DFT results

r2SCAN+D3(BJ) run on Mg2Zn3Al (R-3m, rhombohedral) finished: volume = 16.2 Å³/atom
HSE06 run on SrLa2Zn3 (P4/mmm) finished: volume = 28.1 Å³/atom
PET-MAD-S 1.6 (machine-learned potential) run on RbBrCl2 (P63/mmc, hexagonal) finished: volume = 45.1 Å³/atom
mBEEF run on TiMnRhSn (F-43m, cubic) finished: volume = 14.5 Å³/atom
vdW-DF2 run on Tl3VSe2S2 (Fmm2, orthorhombic) finished: volume = 32.2 Å³/atom
r²SCAN run on SrCaPt3Zn (R3m, rhombohedral) finished: volume = 19.1 Å³/atom
HSE06+D3 run on GeH3Cl (Cmc21) finished: volume = 17.0 Å³/atom
LDA run on Rh2ZnMg (P4/mmm) finished: volume = 13.5 Å³/atom